Calculated properties

CrCuAl (P4/nmm, #129), (100) surface plane, film 8.8 angstroms in thickness | HSE12s | D(E) averaged from about 0.2 eV below to about 0.2 eV above EF: 0.361 states/eV per atom